Relaxed structures from a DFT study of interstitial O near the interface of Al2SiO5 on GaN(0001)

They can include metastable forms and reference structures, such as a clean host or a free molecule. Learned potentials proposed many of the starting structures, and made any amorphous part.

A periodic cell (Al30Ga75H4N75O77Si15, charge -1, net moment 1 μB), relaxed in r2SCAN:
276
Lattice="11.4785 0 0 -0.4415 11.47 0 0.5053 -0.5656 23.5528" pbc="T T T"
N 0.612 1.684 0.046
N 5.006 6.271 0
N 1.052 10.129 0.02
N 2.755 3.966 0.129
N 10.286 7.843 0.1
N 9.453 10.874 0.079
N 3.696 0.923 0.206
N 8.103 5.573 0.17
Ga 8.55 0.752 0.444
Ga 5.515 1.504 0.409
Ga 3.641 7.493 0.509
Ga 5.863 9.804 0.518
Ga 10.754 2.993 0.609
Ga 7.669 3.733 0.554
Ga 4.563 4.529 0.618
Ga 1.41 5.274 0.637
Ga 6.714 6.822 0.629
Ga 2.867 10.527 0.559
Ga 2.327 2.206 0.723
Ga 9.896 5.999 0.668
Ga 0.609 8.321 0.654
Ga 8.948 9.097 0.699
Ga -0.254 11.405 0.686
N 5.459 1.45 2.435
N 8.513 0.685 2.457
N 7.638 3.74 2.534
N 3.639 7.556 2.527
N 5.875 9.878 2.493
N 2.797 10.614 2.543
N 2.345 2.199 2.649
N 10.743 2.971 2.59
N 4.553 4.497 2.582
N 1.459 5.286 2.596
N 9.86 6.043 2.621
N 6.748 6.824 2.597
N 0.59 8.338 2.591
N 8.968 9.107 2.623
N -0.299 11.386 2.615
Ga 6.764 0.181 3.138
Ga 3.702 0.922 3.174
Ga 0.571 1.702 3.25
Ga 8.959 2.463 3.155
Ga 5.88 3.227 3.161
Ga 2.789 4.005 3.212
Ga 11.176 4.755 3.222
Ga 8.07 5.53 3.186
Ga 4.975 6.297 3.176
Ga 1.909 7.06 3.227
Ga 10.299 7.828 3.231
Ga 7.184 8.602 3.201
Ga 4.114 9.331 3.158
Ga 1.039 10.12 3.224
Ga 9.391 10.905 3.198
N 6.75 0.182 5.113
N 3.67 0.931 5.144
N 8.957 2.464 5.124
N 5.862 3.227 5.125
N 4.969 6.296 5.14
N 4.101 9.353 5.13
N 0.573 1.696 5.2
N 2.772 3.992 5.169
N 11.172 4.759 5.172
N 8.067 5.529 5.15
N 1.892 7.066 5.178
N 10.291 7.84 5.181
N 7.18 8.603 5.156
N 1.02 10.128 5.177
N 9.397 10.895 5.154
Ga 0.122 -0.086 5.823
Ga 8.513 0.692 5.779
Ga 5.425 1.453 5.775
Ga 2.347 2.207 5.81
Ga 10.716 2.975 5.786
Ga 7.628 3.734 5.759
Ga 4.54 4.511 5.772
Ga 1.458 5.275 5.799
Ga 9.842 6.041 5.767
Ga 6.73 6.808 5.767
Ga 3.664 7.575 5.794
Ga 0.582 8.349 5.819
Ga 8.947 9.111 5.789
Ga 5.852 9.873 5.785
Ga 2.788 10.623 5.81
N 8.519 0.69 7.734
N 5.403 1.464 7.726
N 10.717 2.977 7.738
N 7.619 3.73 7.717
N 4.52 4.514 7.726
N 1.456 5.281 7.747
N 9.847 6.042 7.712
N 6.716 6.807 7.721
N 3.657 7.578 7.742
N 8.94 9.104 7.746
N 5.837 9.877 7.745
N 11.582 -0.089 7.789
N 2.33 2.204 7.787
N 0.584 8.369 7.773
N 2.77 10.623 7.779
Ga 6.741 0.204 8.345
Ga 11.169 4.762 8.35
Ga 8.064 5.534 8.293
Ga 10.287 7.831 8.344
Ga 3.665 0.923 8.422
Ga 0.543 1.7 8.398
Ga 8.956 2.474 8.375
Ga 5.838 3.251 8.364
Ga 2.77 4.008 8.399
Ga 4.949 6.287 8.393
Ga 1.901 7.068 8.391
Ga 7.165 8.591 8.364
Ga 4.081 9.337 8.442
Ga 9.367 10.874 8.427
Ga 1.009 10.152 8.464
N 8.072 5.545 10.217
N 6.738 0.238 10.265
N 8.965 2.491 10.339
N 5.817 3.271 10.312
N 11.176 4.759 10.297
N 4.921 6.268 10.346
N 1.892 7.071 10.324
N 10.307 7.819 10.276
N 7.142 8.579 10.313
N 3.662 0.914 10.398
N 0.517 1.698 10.365
N 2.745 4.012 10.372
N 4.072 9.31 10.405
N 9.322 10.857 10.411
N 0.99 10.195 10.463
Ga 7.604 3.788 10.85
Ga 9.833 6.043 10.82
Ga 2.304 2.205 10.895
Ga 6.708 6.774 10.857
Ga 0.573 8.351 10.924
Ga 5.85 9.903 10.913
Ga 8.461 0.718 10.986
Ga 5.431 1.469 10.951
Ga 10.715 3.015 10.987
Ga 1.432 5.316 10.962
Ga 8.921 9.016 10.999
Ga 11.498 -0.057 11.061
Ga 4.506 4.517 11.06
Ga 3.629 7.527 11.125
Ga 2.811 10.596 11.154
H 9.04 8.608 12.468
O 9.759 5.663 12.648
O 6.736 6.301 12.619
O 5.932 10.47 12.605
O 7.576 3.796 12.696
O 0.914 8.348 12.716
O 5.492 1.821 12.813
O 2.266 2.044 12.755
O 1.145 5.504 12.849
O 11.094 0.37 12.918
O 8.388 1.082 12.858
O 11.13 3.17 12.889
O 4.141 4.155 12.924
O 3.538 7.058 12.9
O 3.188 10.439 12.953
Al 0.633 1.774 13.535
Al 7.15 2.246 13.456
Al 11.102 4.86 13.485
Al 8.157 5.417 13.453
Al 3.894 2.213 13.597
Al 2.162 6.606 13.841
Al 9.515 0.146 13.928
O 8.09 10.072 13.946
Si 6.398 10.073 14.066
Al 6.283 7.014 14.2
Si 0.528 8.872 14.184
Si 4.258 4.738 14.471
O 8.063 7.026 14.472
O 5.839 8.621 14.456
O 10.457 8.881 14.473
Si 2.814 10.81 14.467
O 1.271 10.245 14.608
O 3.563 0.897 14.711
Al 8.79 8.592 14.75
O 8.732 4.518 14.838
O 5.517 5.605 14.864
O 1.175 7.575 15.021
O 7.215 2.313 15.138
O 4.166 3.214 15.123
O 2.892 5.425 15.114
O 0.881 1.699 15.179
O 11.12 5.401 15.205
O 5.993 11.095 15.215
O 9.716 0.575 15.557
O 3.472 10.277 15.944
Si 9.695 4.92 16.008
O 8.304 9.053 16.309
Al 11.516 6.872 16.356
Al 3.864 2.288 16.672
Si 6.855 2.333 16.659
Al 5.09 11.022 16.69
Al 1.065 1.139 16.762
O 9.553 6.341 16.821
O 5.452 1.427 16.9
O 10 3.724 16.989
Al 2.614 4.972 17.03
Al 9.59 0.943 17.209
O 1.506 3.59 17.156
O 11.096 8.351 17.156
O 0.671 10.834 17.219
O 2.769 1.079 17.322
O 6.636 3.772 17.305
O 1.343 6.256 17.381
Al 2.524 10.697 17.488
O 7.919 1.529 17.649
O 6.544 6.82 17.603
O 3.973 3.791 17.694
O 3.758 6.531 17.695
Si 7.936 9.558 17.726
O 11.173 1.593 17.807
O 6.35 10.046 17.774
Al 11.446 3.389 17.91
Al 8.27 6.739 18.083
Si 0.236 9.487 18.05
O 8.823 10.883 18.247
O 1.883 9.072 18.256
O 4.09 10.81 18.317
Al 2.305 7.336 18.442
Si 5.202 6.819 18.477
Al 5.509 3.981 18.611
O 8.29 8.39 18.793
O 8.655 5.433 19.178
Al 5.285 9.938 19.23
O 4.822 8.203 19.285
O 11.19 4.333 19.392
O 10.911 9.805 19.375
Al 7.651 1.783 19.53
O 9.187 2.714 19.515
O 5.369 5.521 19.484
O 6.17 2.77 19.766
Si 9.574 4.295 19.784
Al 9.448 10.523 19.948
O 7.17 0.122 20.015
O 2.036 6.867 20.034
H 3.333 1.225 20.678
O 9.942 0.419 20.984
O 5.458 9.91 21.044
O 8.112 9.699 21.11
O 1.568 -0.469 21.223
O 2.788 1.829 21.19
O 11.585 2.414 21.325
O 2.114 4.522 21.31
O 9.428 7.271 21.285
O 6.271 7.384 21.329
O 2.965 9.087 21.296
O 7.788 2.113 21.394
O 9.814 4.144 21.415
Si 6.844 10.752 21.415
Al 9.687 2.128 21.468
Si 6.528 3.208 21.536
O 4.897 3.828 21.483
Al 11.666 4.221 21.511
O 7.116 4.708 21.472
Al 5.601 5.683 21.485
Si 2.275 6.207 21.482
O 3.954 6.536 21.504
Al 4.589 8.308 21.481
O 0.27 8.589 21.507
O 0.36 6.045 21.558
Al 7.882 7.957 21.64
Al 1.158 1.107 21.722
Si 1.538 9.565 21.792
Al 3.305 3.385 21.851
Si 10.884 7.299 21.91
H 10.004 10.309 22.612
H 8.593 4.988 22.695
N 7.284 -0.397 23.171
N 6.375 2.74 23.387
N 2.31 6.474 23.389
N 9.534 1.952 23.461
N 11.686 4.185 23.541
N 7.763 8.034 23.539
N 4.644 8.695 23.456

A periodic cell (Al30Ga75H4N75O77Si15, charge -2), relaxed in r2SCAN:
276
Lattice="11.4785 0 0 -0.4415 11.47 0 0.5053 -0.5656 23.5528" pbc="T T T"
N 11.186 4.745 0.002
N 5.007 6.289 0.011
N 1.052 10.13 0.022
N 0.617 1.692 0.079
N 10.291 7.84 0.104
N 9.45 10.879 0.08
N 2.769 3.984 0.172
N 8.107 5.571 0.176
Ga 8.532 0.754 0.434
Ga 5.406 1.492 0.367
Ga 3.638 7.516 0.513
Ga 5.857 9.819 0.508
Ga 2.886 10.649 0.494
Ga 10.764 2.983 0.622
Ga 7.663 3.723 0.554
Ga 4.572 4.541 0.628
Ga 6.719 6.828 0.63
Ga 2.391 2.164 0.712
Ga 1.42 5.271 0.65
Ga 9.9 5.996 0.671
Ga 0.621 8.334 0.65
Ga 8.952 9.101 0.693
Ga -0.25 11.411 0.681
N 5.463 1.459 2.437
N 8.515 0.689 2.456
N 7.642 3.744 2.539
N 3.641 7.562 2.532
N 5.878 9.884 2.49
N 2.799 10.627 2.525
N 10.743 2.975 2.604
N 4.563 4.506 2.596
N 1.458 5.293 2.611
N 9.862 6.047 2.626
N 6.753 6.83 2.601
N 0.592 8.343 2.592
N 8.97 9.111 2.621
N -0.298 11.388 2.618
N 2.351 2.204 2.656
Ga 6.757 0.197 3.124
Ga 4.104 9.35 3.136
Ga 3.711 0.927 3.152
Ga 0.584 1.706 3.239
Ga 8.96 2.464 3.151
Ga 5.883 3.218 3.155
Ga 2.793 4.003 3.201
Ga 11.178 4.758 3.224
Ga 8.071 5.532 3.182
Ga 4.977 6.305 3.173
Ga 1.911 7.067 3.225
Ga 10.302 7.835 3.224
Ga 7.183 8.612 3.192
Ga 1.055 10.131 3.206
Ga 9.394 10.911 3.189
N 6.752 0.186 5.114
N 3.673 0.935 5.144
N 8.957 2.467 5.127
N 5.865 3.232 5.13
N 4.971 6.302 5.142
N 4.102 9.358 5.124
N 0.574 1.699 5.2
N 2.774 3.998 5.171
N 11.172 4.763 5.177
N 8.068 5.533 5.152
N 1.893 7.071 5.181
N 10.292 7.844 5.18
N 7.181 8.608 5.154
N 1.022 10.131 5.172
N 9.398 10.898 5.152
Ga 0.125 -0.083 5.811
Ga 8.512 0.694 5.772
Ga 5.425 1.456 5.766
Ga 2.351 2.209 5.797
Ga 10.718 2.976 5.778
Ga 7.628 3.737 5.754
Ga 4.542 4.515 5.763
Ga 1.462 5.279 5.791
Ga 9.842 6.045 5.761
Ga 6.732 6.813 5.76
Ga 3.667 7.583 5.784
Ga 0.583 8.356 5.81
Ga 8.948 9.116 5.78
Ga 5.851 9.879 5.774
Ga 2.79 10.629 5.797
N 8.519 0.692 7.732
N 5.403 1.467 7.725
N 10.716 2.98 7.736
N 7.619 3.733 7.717
N 4.521 4.517 7.724
N 1.457 5.284 7.745
N 9.846 6.045 7.711
N 6.716 6.81 7.72
N 3.657 7.581 7.738
N 8.939 9.107 7.742
N 5.838 9.88 7.741
N 11.582 -0.087 7.784
N 2.33 2.207 7.785
N 0.584 8.371 7.769
N 2.77 10.625 7.775
Ga 6.74 0.206 8.337
Ga 11.17 4.765 8.341
Ga 8.063 5.537 8.287
Ga 10.287 7.835 8.335
Ga 3.665 0.924 8.413
Ga 0.544 1.702 8.388
Ga 8.956 2.476 8.368
Ga 5.837 3.254 8.356
Ga 2.77 4.011 8.39
Ga 4.948 6.29 8.386
Ga 1.902 7.071 8.382
Ga 7.164 8.594 8.356
Ga 4.082 9.34 8.431
Ga 9.367 10.876 8.418
Ga 1.01 10.155 8.453
N 8.07 5.546 10.213
N 6.738 0.239 10.261
N 8.964 2.492 10.335
N 5.815 3.273 10.308
N 11.176 4.761 10.291
N 4.919 6.269 10.342
N 1.891 7.073 10.317
N 10.305 7.821 10.268
N 7.141 8.581 10.309
N 3.661 0.913 10.396
N 0.515 1.699 10.358
N 2.744 4.014 10.367
N 4.072 9.31 10.396
N 9.32 10.859 10.406
N 0.988 10.196 10.456
Ga 7.602 3.789 10.843
Ga 9.832 6.046 10.811
Ga 5.429 1.471 10.946
Ga 2.303 2.207 10.886
Ga 6.706 6.776 10.851
Ga 0.57 8.352 10.912
Ga 5.848 9.905 10.906
Ga 8.46 0.72 10.982
Ga 10.714 3.016 10.977
Ga 1.432 5.318 10.954
Ga 8.919 9.017 10.993
Ga 11.496 -0.057 11.053
Ga 4.504 4.518 11.056
Ga 3.627 7.53 11.118
Ga 2.81 10.592 11.145
H 9.038 8.606 12.461
O 9.758 5.668 12.64
O 6.733 6.299 12.613
O 5.923 10.472 12.601
O 2.258 2.053 12.745
O 7.574 3.796 12.691
O 0.895 8.337 12.706
O 5.49 1.825 12.808
O 1.145 5.5 12.843
O 11.087 0.371 12.91
O 8.382 1.083 12.856
O 11.123 3.172 12.881
O 4.138 4.15 12.924
O 3.534 7.057 12.892
O 3.178 10.385 12.94
Al 8.157 5.418 13.445
Al 0.627 1.776 13.523
Al 7.146 2.249 13.455
Al 11.098 4.862 13.477
Al 3.888 2.209 13.592
Al 2.161 6.602 13.836
Al 9.509 0.146 13.926
O 8.084 10.071 13.935
Si 6.392 10.072 14.06
Al 6.277 7.007 14.197
Si 0.518 8.865 14.174
O 5.836 8.616 14.443
Si 2.807 10.787 14.449
Si 4.252 4.728 14.472
O 8.057 7.023 14.468
O 10.448 8.874 14.466
O 1.255 10.242 14.591
O 3.558 0.872 14.665
Al 8.781 8.591 14.746
O 8.737 4.516 14.825
O 5.514 5.594 14.857
O 1.173 7.574 15.012
O 7.205 2.317 15.137
O 4.147 3.203 15.126
O 2.891 5.426 15.109
O 0.868 1.695 15.166
O 11.121 5.404 15.196
O 5.986 11.09 15.21
O 9.706 0.573 15.555
O 3.46 10.263 15.927
Si 9.697 4.916 15.999
O 8.294 9.062 16.298
Al 11.518 6.871 16.354
Al 1.055 1.117 16.742
Al 3.855 2.304 16.699
Si 6.845 2.331 16.661
Al 5.081 11.018 16.686
O 9.549 6.333 16.815
O 5.439 1.427 16.891
O 10.009 3.711 16.964
Al 2.618 4.982 17.038
O 1.514 3.596 17.14
O 11.089 8.349 17.145
Al 9.58 0.944 17.211
O 0.665 10.821 17.211
O 2.76 1.069 17.285
O 6.622 3.771 17.303
O 1.346 6.264 17.378
Al 2.518 10.693 17.482
O 7.91 1.527 17.647
O 6.546 6.81 17.591
O 3.972 3.801 17.707
O 3.757 6.524 17.684
Si 7.932 9.556 17.723
O 11.174 1.586 17.79
O 6.349 10.047 17.771
Al 11.453 3.381 17.893
Al 8.269 6.727 18.084
Si 0.228 9.478 18.05
O 8.82 10.879 18.241
O 1.875 9.066 18.256
O 4.088 10.798 18.289
Si 5.204 6.819 18.468
Al 2.314 7.335 18.45
Al 5.511 3.983 18.628
O 8.292 8.381 18.778
O 8.667 5.426 19.177
Al 5.275 9.943 19.228
O 4.812 8.206 19.253
O 11.196 4.327 19.366
O 10.895 9.794 19.368
Al 7.652 1.787 19.549
O 9.19 2.712 19.495
O 5.371 5.53 19.482
O 6.181 2.786 19.775
Si 9.59 4.284 19.777
Al 9.439 10.523 19.95
O 7.156 0.127 20.017
O 2.04 6.829 20.028
O 9.894 0.427 20.966
O 5.459 9.899 21.032
O 8.107 9.693 21.097
O 1.487 -0.485 21.251
O 2.902 1.741 21.346
O 11.619 2.397 21.317
O 2.127 4.498 21.324
O 9.427 7.262 21.291
O 6.267 7.391 21.326
O 2.947 9.086 21.28
O 7.798 2.133 21.397
O 9.834 4.123 21.408
Si 6.837 10.752 21.415
Al 9.697 2.124 21.477
O 4.9 3.853 21.494
Al 11.684 4.201 21.54
O 7.121 4.723 21.479
Al 5.599 5.691 21.499
Si 2.281 6.191 21.488
O 3.953 6.546 21.508
Al 4.576 8.324 21.505
O 0.28 8.56 21.498
Si 6.53 3.222 21.553
O 0.36 6.024 21.561
Al 7.88 7.956 21.643
Al 1.22 1.119 21.756
H 3.507 1.078 21.792
Si 1.526 9.566 21.799
Al 3.321 3.368 21.894
Si 10.887 7.283 21.913
H 10.01 10.313 22.613
H 8.588 4.988 22.701
N 7.28 -0.395 23.164
N 6.378 2.748 23.392
N 2.31 6.472 23.391
N 4.161 0.4 23.493
N 9.542 1.954 23.465
N 7.763 8.038 23.54
N 4.633 8.716 23.458

A periodic cell (Al30Ga75H4N75O77Si15), relaxed in HSE06:
276
Lattice="11.4785 0 0 -0.4415 11.47 0 0.5053 -0.5656 23.5528" pbc="T T T"
N 0.991 10.134 0.036
N 0.469 1.652 0.062
N 2.69 3.941 0.126
N 8.091 5.546 0.108
N 10.28 7.848 0.076
N 7.224 8.581 0.059
N 9.374 10.859 0.079
Ga 8.46 0.714 0.498
Ga 5.414 1.513 0.468
Ga 3.642 7.525 0.524
Ga 2.823 10.566 0.533
Ga 7.591 3.733 0.555
Ga 4.499 4.511 0.573
Ga 1.421 5.297 0.638
Ga 9.88 6.005 0.624
Ga 6.691 6.805 0.633
Ga 5.85 9.823 0.56
Ga 2.205 2.214 0.745
Ga 10.694 2.996 0.665
Ga 0.583 8.328 0.667
Ga 8.922 9.07 0.723
Ga -0.342 11.373 0.718
N 8.47 0.687 2.48
N 5.399 1.454 2.454
N 7.598 3.736 2.52
N 3.617 7.566 2.527
N 5.847 9.884 2.524
N 2.763 10.641 2.508
N 10.692 2.979 2.606
N 4.511 4.495 2.554
N 1.428 5.298 2.59
N 9.831 6.04 2.582
N 6.721 6.807 2.594
N 0.563 8.341 2.596
N 8.942 9.098 2.641
N -0.349 11.38 2.634
N 2.281 2.196 2.654
Ga 6.713 0.19 3.161
Ga 3.65 0.933 3.192
Ga 8.909 2.465 3.178
Ga 5.833 3.233 3.164
Ga 2.753 4.006 3.206
Ga 11.146 4.769 3.223
Ga 8.047 5.526 3.183
Ga 4.944 6.289 3.169
Ga 1.887 7.067 3.232
Ga 10.273 7.82 3.236
Ga 7.152 8.592 3.205
Ga 4.076 9.348 3.156
Ga 1.011 10.126 3.223
Ga 9.347 10.894 3.226
Ga 0.519 1.697 3.271
N 6.718 0.187 5.124
N 8.923 2.465 5.133
N 5.833 3.232 5.123
N 8.047 5.526 5.143
N 4.944 6.294 5.131
N 4.067 9.358 5.127
N 3.635 0.934 5.15
N 0.534 1.696 5.209
N 2.744 3.994 5.162
N 11.144 4.761 5.167
N 1.869 7.067 5.178
N 10.267 7.834 5.181
N 7.154 8.598 5.158
N 0.992 10.129 5.174
N 9.363 10.893 5.171
Ga 11.572 -0.091 5.831
Ga 8.48 0.692 5.793
Ga 5.393 1.458 5.778
Ga 2.312 2.212 5.809
Ga 10.684 2.981 5.793
Ga 7.597 3.739 5.766
Ga 4.511 4.514 5.772
Ga 1.432 5.277 5.796
Ga 9.816 6.04 5.777
Ga 6.706 6.803 5.764
Ga 3.643 7.575 5.789
Ga 0.557 8.348 5.821
Ga 8.921 9.102 5.795
Ga 5.825 9.872 5.781
Ga 2.757 10.623 5.816
N 8.491 0.692 7.742
N 5.38 1.466 7.725
N 10.692 2.98 7.742
N 7.598 3.736 7.72
N 4.502 4.515 7.725
N 1.434 5.28 7.743
N 9.828 6.043 7.72
N 6.701 6.802 7.716
N 3.643 7.571 7.737
N 8.926 9.099 7.748
N 5.821 9.875 7.737
N 11.563 -0.094 7.795
N 2.303 2.207 7.778
N 0.565 8.364 7.774
N 2.745 10.621 7.781
Ga 6.713 0.2 8.347
Ga 8.047 5.537 8.305
Ga 3.639 0.928 8.407
Ga 0.521 1.7 8.39
Ga 8.931 2.477 8.376
Ga 5.82 3.252 8.362
Ga 2.75 4.009 8.388
Ga 11.149 4.764 8.354
Ga 4.941 6.287 8.395
Ga 1.887 7.065 8.383
Ga 10.271 7.83 8.358
Ga 7.149 8.585 8.357
Ga 4.067 9.333 8.424
Ga 9.343 10.873 8.424
Ga 0.987 10.142 8.47
N 8.068 5.549 10.231
N 6.706 0.232 10.273
N 8.944 2.495 10.338
N 5.811 3.269 10.309
N 11.164 4.76 10.304
N 1.89 7.062 10.316
N 10.303 7.818 10.296
N 7.136 8.574 10.297
N 3.636 0.924 10.376
N 0.501 1.696 10.355
N 2.736 4.009 10.357
N 4.934 6.264 10.355
N 4.065 9.305 10.378
N 9.3 10.866 10.403
N 0.972 10.177 10.485
Ga 9.826 6.044 10.844
Ga 5.4 1.473 10.943
Ga 2.284 2.21 10.884
Ga 7.593 3.797 10.856
Ga 6.714 6.782 10.883
Ga 0.576 8.328 10.943
Ga 5.839 9.889 10.901
Ga 11.477 -0.058 11.045
Ga 8.432 0.723 10.973
Ga 10.698 3.01 10.971
Ga 4.495 4.511 11.038
Ga 1.429 5.307 10.95
Ga 8.904 9.024 10.996
Ga 3.632 7.527 11.105
Ga 2.809 10.601 11.106
H 9.02 8.667 12.482
O 6.003 10.341 12.615
O 2.231 2.094 12.747
O 7.563 3.836 12.704
O 9.79 5.673 12.688
O 6.845 6.415 12.67
O 8.332 1.099 12.845
O 5.45 1.829 12.804
O 1.182 5.463 12.849
O 0.944 8.188 12.754
O 11.068 0.386 12.897
O 11.107 3.163 12.875
O 4.156 4.167 12.911
O 3.551 7.087 12.882
O 3.294 10.491 12.875
Al 7.101 2.278 13.437
Al 0.609 1.778 13.507
Al 11.14 4.838 13.473
Al 8.192 5.438 13.495
Al 3.861 2.252 13.605
Al 2.147 6.657 13.788
Al 9.492 0.2 13.898
O 8.138 10.102 14.009
Si 6.454 10.081 14.1
Si 0.547 8.823 14.185
Al 6.361 7.049 14.275
Si 4.279 4.772 14.44
O 1.336 10.206 14.433
Si 2.864 10.818 14.374
O 10.492 8.901 14.483
O 8.133 7.046 14.603
O 5.949 8.651 14.625
O 3.444 0.916 14.663
O 5.562 5.607 14.831
O 8.75 4.488 14.867
Al 8.834 8.644 14.851
O 7.071 2.432 15.112
O 4.093 3.265 15.136
O 2.954 5.518 15.09
O 1.145 7.539 15.077
O 6.482 -0.289 15.175
O 0.763 1.68 15.178
O 11.203 5.235 15.246
O 9.688 0.765 15.482
O 3.552 10.286 15.825
Si 9.774 4.752 16.006
Al 0.101 6.744 16.44
O 8.609 9.244 16.418
Al 1.046 0.775 16.555
Si 6.638 2.42 16.611
Al 5.604 -0.371 16.652
Al 3.579 2.38 16.722
O 5.272 1.499 16.844
O 10.11 3.357 16.813
O 1.784 3.485 16.885
O 9.715 6.111 16.926
O 0.766 10.534 16.863
Al 9.465 1.374 17.033
Al 2.786 5.023 16.956
O 2.665 0.948 17.299
O 6.549 3.84 17.318
O 1.475 6.164 17.409
O 11.166 8.127 17.43
Al 2.651 10.613 17.372
O 7.738 1.582 17.552
Al 0.25 3.214 17.627
O 3.9 6.546 17.684
O 6.733 6.76 17.738
O 3.954 3.824 17.79
Si 8.156 9.692 17.845
O 6.542 10.122 17.8
O 11.313 1.371 17.853
Si 0.404 9.402 17.983
O 9.376 -0.292 18.244
Al 8.456 6.715 18.224
O 2.038 9.03 18.188
O 4.205 10.77 18.205
Al 2.433 7.295 18.448
Si 5.337 6.836 18.51
Al 5.478 4.002 18.672
O 8.466 8.425 18.812
O 11.361 4.077 19.08
Al 10.765 0.16 19.24
O 8.904 5.293 19.233
O 4.937 8.238 19.244
Al 5.413 9.974 19.193
O 11.279 10.214 19.207
Al 7.571 1.739 19.44
O 9.21 2.526 19.353
O 5.388 5.544 19.545
Si 9.822 4.059 19.606
O 6.151 2.751 19.751
O 7.157 0.113 20.048
O 2.058 6.949 20.052
O 10.73 0.902 20.904
O 5.37 9.96 21.029
O 10.203 3.777 21.236
O 1.794 -0.393 21.309
O 7.769 2.11 21.334
O 1.505 2.547 21.312
O 9.373 7.277 21.321
O 4.758 3.652 21.447
O 2.263 4.727 21.362
O 6.304 7.421 21.363
O 2.934 9.02 21.38
O 8.02 9.773 21.368
Si 6.395 3.148 21.515
O 7.026 4.632 21.48
Al 5.619 5.732 21.502
O 0.278 6.031 21.492
Si 2.393 6.349 21.505
O 4.027 6.638 21.516
Al 4.629 8.369 21.524
O 0.211 8.645 21.455
Si 6.759 10.747 21.473
Al 9.507 2.145 21.57
Al 0.488 4.23 21.605
H 3.386 0.24 21.698
Al 7.883 8.058 21.709
Al 0.876 0.995 21.757
Al 3.115 3.255 21.828
Si 1.514 9.549 21.82
Si 10.854 7.308 21.872
O 4.008 0.862 22.137
H 8.496 4.994 22.641
H 9.874 10.207 22.616
N 7.177 -0.351 23.239
N 6.329 2.713 23.368
N 2.308 6.525 23.388
N 4.08 0.45 23.545
N 9.484 1.922 23.454
N 11.694 4.16 23.534
N 5.48 5.696 23.543
N 4.634 8.737 23.484
